Within r²SCAN, BaRu2SiP (I4mm) is found to have a density of states within about 0.2 eV of the Fermi energy of 0.409 states/eV per atom. Within MN15-L, Ca2Au2AsSb (P3m1) (+3% biaxial strain in the (0001) plane) is found to have a density of states within about 0.2 eV of the Fermi energy of 0.082 states/eV per atom. Within HSE, Fe2AlS2 (I4/mmm) is found to have a density of states within about 0.2 eV of the Fermi energy of 0.179 states/eV per atom. Within HSE, CaFeIrGe2 (I-4m2) (+1.5% biaxial strain in the (100) plane, other dimensions held) is found to have a density of states within about 0.2 eV of the Fermi energy of 0.292 states/eV per atom, a spin polarisation near the Fermi level of 17.89 % and a highest spin moment of any atom of 3.233 μB. Fe2Ir4Au3 (C2/m) was studied in HISS, where its density of states within about 0.2 eV of the Fermi energy equals 0.366 states/eV per atom, its spin polarisation near the Fermi level equals -35.53 % and its highest spin moment of any atom equals 3.568 μB. Within GGA-PBEsol, Hf4Cu3 (I4/mmm) is found to have a density of states within about 0.2 eV of the Fermi energy of 0.577 states/eV per atom. Within r²SCAN, CoRhAu (P4/nmm) is found to have a density of states within about 0.2 eV of the Fermi energy of 0.658 states/eV per atom, a spin polarisation near the Fermi level of -41.78 % and a highest spin moment of any atom of 2.170 μB. La2NiCu (Amm2) ([100], [001] shear strain component = +6.75%) was studied in r²SCAN, where its density of states within about 0.2 eV of the Fermi energy equals 0.860 states/eV per atom, its average v_F equals 3.269 10⁵ m/s, its strain energy E_s equals 4.820 meV/atom and its tangential stress equals 1.012 GPa. Fe3Al2Si (P-3m1) (+1% biaxial strain parallel to (0001)) was studied in r²SCAN, where its density of states within about 0.2 eV of the Fermi energy equals 0.784 states/eV per atom, its spin polarisation near the Fermi level equals -66.56 %, its highest spin moment of any atom equals 0.830 μB, its strain energy E_s equals 2.853 meV/atom and its average of the two in-plane principal stresses (tension taken as positive) equals 4.001 GPa. Within HISS, ε-Ag3Sn (+1% biaxial strain parallel to (100)) is found to have a density of states within about 0.2 eV of the Fermi energy of 0.222 states/eV per atom. Within GGA-PBEsol, Mo5Al2 (R-3m) is found to have a density of states within about 0.2 eV of the Fermi energy of 0.636 states/eV per atom. Within HSE, MnFe4Ni3 (C2) is found to have a density of states within about 0.2 eV of the Fermi energy of 0.307 states/eV per atom, a spin polarisation near the Fermi level of -27.32 % and a highest spin moment of any atom of 3.849 μB.